Computed values

According to CCSD(T)//ωB97X-D3(BJ), the gas-phase ion-pair formation e⁻ + MnMe(CO)2 → MnMe(CO)⁻ + CO⁺ + e⁻ (remark: not checked against measurements) has a thermochemical threshold at 0 K of 13.83 eV.
At the transition-state theory on rev-vdW-DF2//r²SCAN+rVV10 level, the reaction O-H* + MoCl5 → O-MoCl4* + HCl on a-TiO2 with a surface OH coverage of 4.1 per nm² (A = 1.46 nm², P = 10 Pa) (remark: this method missed its lab check on sticking probabilities; includes a surface proton's move; one patch of a glass that a learned potential made; with estimated vibrations) shows an activation energy of the reaction from the adsorbed state, from the local Arrhenius slope at 250 °C of 0.50 eV and a base-10 logarithm of the unimolecular rate constant from the adsorbed state in s⁻¹ at 250 °C of 7.9.